DFT results

With a learned potential, on a structure that the potential relaxed and DFT didn't, we obtain for Mo2Tc3O12 (I213) a MLIP-relaxed volume (no DFT relaxation) of 12.34 Å^3/atom, a ΔE_f with both energy and relaxation from an ML potential instead of DFT of -1.470 eV/atom and a MLP-predicted formation energy with respect to competing phases for a structure relaxed by the MLP only, without DFT of 266 meV atom⁻¹.
With r2SCAN+U, we obtain for Ag2CaO4V (P-1, No. 2) a cell volume per atom of 14.6 Å^3/atom.
Calculations on RaSb2Ti2(001) (I4/mmm, No. 139) with DFT-r2SCAN yield a specific surface energy of 0.57 J/m2.
Calculations on Co2Fe3Ir (P-3m1, No. 164) with r2SCAN+rVV10 yield a magnetic moment of 2.33 Bohr magnetons per atom.
With r2SCAN+rVV10, we obtain for Pd5Te4 (P4/mmm, No. 123) a cell volume per atom of 24.1 Å^3/atom.
Calculations on zircon-type scandium phosphate (I41/amd, No. 141) with DFT-r2SCAN yield a magnetic moment of 0.00 Bohr magnetons per atom.
With DFT-r2SCAN, we obtain for Ga2NTi2 (Cm, No. 8) a computed E_g of 0.00 eV.
Calculations on BaCo2GeO6 (P21) with r2SCAN+U yield a cell volume per atom of 16.6 Å^3/atom.
Calculations on BaMoS3 (Pnma, No. 62) with DFT-r2SCAN yield a magnetic moment of 0.00 Bohr magnetons per atom.
With DFT-r2SCAN, we obtain for AlB2O6Sc (R-3, No. 148) a bulk modulus B_0 of 200 GPa.
Calculations on AgCr4InSe8 (F-43m, No. 216) with DFT-r2SCAN yield an E_form of -0.78 eV/atom.
With DFT-r2SCAN, we obtain for Co2RhSi (F-43m) a magnetic moment of 0.83 Bohr magnetons per atom.